compound, space group, case, theory, result
rubidium cobalt fluoride Rb3CoF6, "C2/m, no. 12", -, r2SCAN+U, nearest-neighbour Co–F distance 1.91 Å; nearest-neighbour Rb–F distance 2.67 Å
In3Sn5 intermetallic, "Pmmm, no. 47", -, r2SCAN meta-GGA, elastic modulus c11 52.1 GPa; elastic modulus c12 45.4 GPa; elastic modulus c13 52.8 GPa; elastic modulus c22 52.3 GPa; elastic modulus c23 39.3 GPa; elastic modulus c33 54.3 GPa
LiGdPtSn, F-43m, 155Gd Mössbauer spectrum, r2SCAN meta-GGA, gadolinium isomer shift δIS (rel. to source in SmPd3 matrix) 0.35 mm/s; e²qQ for Gd -0.04 mm/s; principal EFG component Vzz at the Gd site -0.083 ×10²¹ V/m²; (Vxx − Vyy)/Vzz at the Gd site 0.00
BaNiRhP2, I-4m2, -, r2SCAN meta-GGA, ħω_p 4.52 eV; root-mean-square Fermi velocity 4.46 ×10⁵ m/s; ρ0λ product 11.8 ×10⁻¹⁶ Ω m²; smallest principal plasma frequency 3.07 eV; largest principal value of ωp 5.09 eV; electrical resistivity times electron mean free path (ρ·λ) for transport along the best axis 9.11 ×10⁻¹⁶ Ω m²
CaRh4Sn6 intermetallic, "I-42m, no. 121", -, r2SCAN meta-GGA, real part of the dielectric constant at a wavelength of 633 nm 17; ε2 at 633 nm 20
FeClO2, P2/c, -, r2SCAN+U, electron effective mass me* at 5° from a 1.1 m_e; electron effective mass along b 4.2 m_e; electron effective mass me* at 5° from the (001) normal 12 m_e
C2H6Br2SSe, "P21/c, no. 14", -, r2SCAN+rVV10, average C Bader charge -0.18 e; average H Bader charge 0.11 e; average Se Bader charge 0.37 e; average S Bader charge 0.20 e; average Br Bader charge -0.43 e
actinium tungsten oxide Ac3WO7, "Cmcm, no. 63", -, r2SCAN+U, distance to the convex hull 41 meV atom⁻¹; ρ 8.97 g/cm³
RbLiGeBr4, "P21/m, no. 11", -, r2SCAN+rVV10, average volume per atom 30.6 Å³ per atom
FeAu4, I4/mmm, -, r2SCAN meta-GGA, formation energy per atom 0.03 eV per atom
yttrium manganese aluminum carbide Y2MnAlC, "P4/mmm, no. 123", -, r2SCAN + spin-orbit coupling, MAE density -0.32 MJ/m³; magnetic anisotropy ΔE -0.19 meV per magnetic atom
FrRbTeF6, P3, -, r2SCAN meta-GGA, electron density-of-states effective mass 12 m_e; effective density of states in the conduction band at 300 K 1e+21 cm⁻³; energy separation between the two lowest conduction bands 0.27 eV; effective hole mass 8.2 m_e; hole density-of-states effective mass 12 m_e; effective DOS Nv (T = 300 K) 1.1e+21 cm⁻³
FrK2Yb(PO4)2, "P-3m1, no. 164", -, r2SCAN shifted to the HSE06 gap, "E_onset (direct absorption, α = 1/μm) 4.41 eV; calculated absorption onset relative to the band gap 0.00 eV; E_onset (direct absorption, α = 10/μm) 4.49 eV; α_direct at λ = 589 nm 0.00 per μm; ideal PCE at 0.5 μm absorber thickness (direct transitions only) 0.0 %"
Ta2Co2AlSb, I-42d, -, r2SCAN meta-GGA, average volume per atom 16.4 Å³ per atom
magnesium ruthenium oxide MgRu2O6, "P42/mnm, no. 136", -, r2SCAN meta-GGA, effective mass of electrons in the (001) plane 0.94 m_e; c-axis electron effective mass 1.1 m_e
CaScO(AsO4), C2/c, -, r2SCAN + spin-orbit coupling, Eg (r2SCAN+SOC) 3.68 eV
Sr5Ag2Au intermetallic, "I4/mcm, no. 140", -, r2SCAN meta-GGA, Ag–Ag nearest-neighbor distance 2.78 Å; nearest-neighbour Sr–Ag distance 3.31 Å; nearest-neighbour Sr–Au distance 3.49 Å
AgPdIO6, "P-31c, no. 163", -, HSE06 hybrid DFT, calculated bandgap energy 1.95 eV
yttrium manganese gallium carbide YMn2GaC, "Cmcm, no. 63", -, r2SCAN meta-GGA, formation energy per atom -0.35 eV per atom
Rb5UF9, Cmc21, -, r2SCAN+U, magnetic moment per atom 0.13 μ_B/atom
Mn2AsPO7, "Cm, no. 8", -, r2SCAN+U, magnetic moment per atom 0.00 μ_B/atom
ordered Cd0.5Zn0.5Te0.5Se0.5, "P3m1, no. 156", -, r2SCAN+rVV10, average Bader volume of Cd 22.6 Å^3; average Bader volume of Zn 16.5 Å^3; average Bader volume of Te 39.1 Å^3; average Bader volume of Se 34.7 Å^3
YAuGa6 intermetallic, "P4/mmm, no. 123", -, r2SCAN meta-GGA, bulk modulus K 85 GPa
potassium thallium manganese chloride KTlMn2Cl6, "C2/c, no. 15", -, r2SCAN+U+rVV10, electron effective mass at 25° from [10−1] 1.6 m_e; electron effective mass along b 5.3 m_e; electron effective mass at 10° from [101] 10 m_e
chromium nitride Cr3N2, "I4/mmm, no. 139", -, r2SCAN meta-GGA, magnetic moment per atom 0.41 μ_B/atom
La6CoIr2Au intermetallic, "R3, no. 146", -, r2SCAN meta-GGA, C_abs/V of a small sphere in water (400–700 nm) 17 μm²/μm³; C_abs/V of a small sphere in water (700–1350 nm) 5.9 μm²/μm³
Heusler ScCu2Ga, "Fm-3m, no. 225", -, r2SCAN meta-GGA, formation energy per atom -0.40 eV per atom
Y3Cu4Ag2 intermetallic, "C2/m, no. 12", -, r2SCAN meta-GGA, reflectivity at 450 nm 40 %; reflectivity at 550 nm 68 %; reflectivity at 633 nm 75 %; reflectivity at 650 nm 76 %
Sr3Ni2PuO9, P-3m1, -, r2SCAN+U, formation energy per atom -2.38 eV per atom
Y2RhAuIn4 intermetallic, "Amm2, no. 38", -, r2SCAN meta-GGA, N(EF) 0.38 per eV per atom
calcium indium tin phosphide Ca4InSnP2, "Amm2, no. 38", -, r2SCAN+rVV10, average volume per atom 28.2 Å³ per atom
nickel iridium sulfide NiIr2S4, "Fd-3m, no. 227", -, r2SCAN meta-GGA, average Ni Bader charge 0.60 e; average Ir Bader charge 0.62 e; average S Bader charge -0.46 e